1. amorphous Al2O3 surface with an OH density of 7.2 nm⁻², reaction Ru(cymene)(chd) → Ru(cymene)* + chd (Ru(cymene)(chd) = (1,3-cyclohexadiene)(p-cymene)ruthenium), 1.11 nm² cell: rev-vdW-DF2//r²SCAN+rVV10 (remark: not checked against measurements; one patch of a glass that a learned potential made; other bonds change too; the adsorbed product is no minimum; the slab has a lower form) desorption energy E_des of the gas-phase product 0.88 eV
2. dissociative electron attachment to gas-phase SiCl2(NiPr2) forming NiPr2⁻ and SiCl2: r²SCAN-D4//ωB97X-D3(BJ) (remark: not checked against measurements) thermochemical threshold at 0 K 1.57 eV
3. hydrogen-terminated Si(001)-2×1 surface, in-plane strain +1.5% (positive = tensile), reaction BH3(g) + H* → BH2* + H2(g) (exchange with a surface group; the two bonds swap partners) at a surface Si atom, 2.44 nm² cell: r²SCAN+rVV10 (remark: not checked against measurements; a higher saddle may lie on the way; no saddle was found) energy barrier measured from the adsorbed state 0.77 eV, overall reaction barrier, maximum energy rise from any state to a subsequent state, including product desorption 0.77 eV
4. the gas-phase reaction GaCl2(OSiH3) → GaCl(OSiH3) + Cl: a collision-limit estimate on ωB97M(2)//PBE0-D3(BJ) (remark: not checked against measurements) log10 k∞ (s⁻¹), upper bound, 200 °C -28.2, log10 k∞ (s⁻¹), upper bound, 300 °C -20.4, log10 k∞ (s⁻¹), upper bound, 400 °C -14.8
5. bare Cu(111) surface, reaction phenol → C6H5O* + H* (by C-H scission), 0.88 nm² cell: r²SCAN+rVV10 net Bader charge of the reacting Cu atom at the TS 0.17 e, net Bader charge of the reacting C atom at the TS -0.19 e, net Bader charge of the reacting H atom at the TS -0.09 e
6. bare Mo(110) surface, reaction MoOCl4 → MoOCl3* + Cl* at a full inhibitor layer of acetylacetone (enol) (bound by Hacac → C5H7O2* + ½ H2; 3.3 per nm²), 1.54 nm² cell: r²SCAN+rVV10 (remark: an unconfirmed saddle) net Bader charge of the reacting Cl atom at the TS -0.64 e
7. 3-atom Mo cluster on bare β-Si3N4(0001), unreacted with the surface: rev-vdW-DF2 (remark: the same calculation in r2SCAN+rVV10 missed its lab check; the surface is metastable, as it has a lower form) energy of the heaped or upright form less the flat-lying form 0.43 eV
8. Ga on In's site in free-standing monolayer InSe: rev-vdW-DF2 (remark: not checked against measurements) neutral formation energy referenced to solid Ga and solid In -0.09 eV